Within ωB97X-D3(BJ), gaseous CHFClBr⁻ (doublet, in loosely held pieces, anion of: bromochlorofluoromethane) is found to have a Hirshfeld Nα − Nβ for the H atom of 0.04, a Hirshfeld Nα − Nβ for the F atom of 0.11, a Hirshfeld Nα − Nβ for the Cl atom of 0.15 and a Hirshfeld Nα − Nβ for the Br atom of 0.01.